Computed values

| formula | symmetry | method | remark | energy of mixing from HfZrO4 and TiZrO4 in the Pban structure [meV/atom] |
|---|---|---|---|---|
| Zr₂TiHfO₈ | P4̄2m, #111 | MACE-MPA-0 (machine-learned potential) | doubtful: the cell and its end members may not have kept one structure | -10.89 |